Simulation summary

At the r²SCAN+rVV10 level, Mg3Zn3S2Te4 (P1) shows a Zn₃STe₂–Mg₃STe₂ mixing energy (Imm2 endmembers as reference) of 36.55 meV/atom.